crystal; case; functional; substitution energy [eV]
CaBe2Ge2-type ThCo₂P₂; Sb substituting for P (Sb_{P}) (4-fold site), 1-in-12 replacement; r²SCAN; 2.50